We ran r2SCAN + SOC on Ag2CuBr3 (space group P3m1, no. 156) and found that its valence-band spin splitting is 2 meV and its spin-orbit-induced spin splitting in the conduction band is 0.00 meV.
When C28H18N6 (space group P-1) is calculated with r2SCAN + SOC, the valence-band spin splitting is 0.00 meV, the valence-band spin-splitting coefficient α is 0.00 eV Å, the spin-orbit-induced spin splitting in the conduction band is 0.00 meV and the conduction-band spin-splitting constant α is 0.00 eV Å.
We ran r2SCAN + SOC on KBe2(BO3)F2 (space group R32) and found that its valence-band spin splitting is 13 meV and its spin-orbit-induced spin splitting in the conduction band is 0.00 meV.
We ran r2SCAN + SOC on Li2GeMoN4 (space group I-4, no. 82) and found that its valence-band spin splitting is 37 meV and its spin-orbit-induced spin splitting in the conduction band is 0.00 meV.
When Ba3AlS4Cl (space group Pnma, no. 62) is calculated with r2SCAN + SOC, the valence-band spin splitting is 0.00 meV, the valence-band spin-splitting coefficient α is 0.00 eV Å, the spin-orbit-induced spin splitting in the conduction band is 0.00 meV and the conduction-band spin-splitting constant α is 0.00 eV Å.
When Ba2CdTe3 (space group Pnma, no. 62) is calculated with r2SCAN + SOC, the valence-band spin splitting is 0.00 meV, the valence-band spin-splitting coefficient α is 0.00 eV Å, the spin-orbit-induced spin splitting in the conduction band is 0.00 meV and the conduction-band spin-splitting constant α is 0.00 eV Å.
When HgCd2Cl6 (space group C2/m) is calculated with r2SCAN + SOC, the valence-band spin splitting is 0.00 meV, the valence-band spin-splitting coefficient α is 0.00 eV Å, the spin-orbit-induced spin splitting in the conduction band is 0.00 meV and the conduction-band spin-splitting constant α is 0.00 eV Å.
We ran r2SCAN + SOC on SrAgScS3 (space group P2_1/m, no. 11) and found that its valence-band spin splitting is 0.00 meV, its valence-band spin-splitting coefficient α is 0.00 eV Å, its spin-orbit-induced spin splitting in the conduction band is 0.00 meV and its conduction-band spin-splitting constant α is 0.00 eV Å.
When C14H13N5OZn (space group P-1, no. 2) is calculated with r2SCAN + SOC, the valence-band spin splitting is 0.00 meV, the valence-band spin-splitting coefficient α is 0.00 eV Å, the spin-orbit-induced spin splitting in the conduction band is 0.00 meV and the conduction-band spin-splitting constant α is 0.00 eV Å.
We ran r2SCAN + SOC on C18H20O (space group P-1, no. 2) and found that its valence-band spin splitting is 0.00 meV, its valence-band spin-splitting coefficient α is 0.00 eV Å, its spin-orbit-induced spin splitting in the conduction band is 0.00 meV and its conduction-band spin-splitting constant α is 0.00 eV Å.
We ran r2SCAN + SOC on K2CuTaSe4 (space group Fddd, no. 70) and found that its valence-band spin splitting is 0.00 meV, its valence-band spin-splitting coefficient α is 0.00 eV Å, its spin-orbit-induced spin splitting in the conduction band is 0.00 meV and its conduction-band spin-splitting constant α is 0.00 eV Å.
We ran r2SCAN + SOC on MgCdTi2O6 (space group R3, no. 146) and found that its valence-band spin splitting is 5 meV and its spin-orbit-induced spin splitting in the conduction band is 6 meV.